At the DFT (PBEsol) level, CaAg2GeS4 (I222) (+1.5% uniaxial strain along [100], other dimensions held) shows a total energy per atom referenced to zero strain of 1.584 meV per atom and a uniaxial tensile stress (negative in compression) of 1.589 GPa.

According to PET-OMAD-S (machine-learned potential), rock-salt SrO (sheared by +2.4% between the [001] and [110] axes) has a total energy per atom referenced to zero strain of 1.579 meV per atom and a shear stress of 1.250 GPa.

According to PET-MAD-S 1.6 (machine-learned potential), KLi2F3 (Immm) (+1.6% biaxial strain in the (010) plane) has a total energy per atom referenced to zero strain of 1.429 meV per atom and a direction-averaged in-plane stress σ$_{ip}$ (positive for tension) of 1.216 GPa.

According to vdW-DF3-opt1, ZnIn$_2$Se$_4$ (P$\bar{4}$2m) (+2% (001) biaxial strain) has a total energy per atom referenced to zero strain of 2.824 meV per atom and a direction-averaged in-plane stress σ$_{ip}$ (positive for tension) of 0.906 GPa.

At the SCAN level, LiNbO3-type MgTiO$_3$ (-1.5% uniaxial strain parallel to [0001]) shows a total energy per atom referenced to zero strain of 1.851 meV per atom and a uniaxial tensile stress (negative in compression) of -3.812 GPa.

At the HSE12s level, MgAg$_2$Cu (I4/mmm) (+2.4% (110) biaxial strain) (remark: doubtful) shows a total energy per atom referenced to zero strain of 8.224 meV per atom.

According to DFT (PBEsol), YTeH (P$\bar{6}$m2) (-3.6% uniaxial strain parallel to [0001]) has a total energy per atom referenced to zero strain of 10.85 meV per atom and a uniaxial tensile stress (negative in compression) of -5.116 GPa.

According to DFT (r2SCAN), Lu$_2$OSeF$_2$ (R$\bar{3}$m) (-2% (11$\bar{2}$0) biaxial strain) has a total energy per atom referenced to zero strain of 8.234 meV per atom and a direction-averaged in-plane stress σ$_{ip}$ (positive for tension) of -4.670 GPa.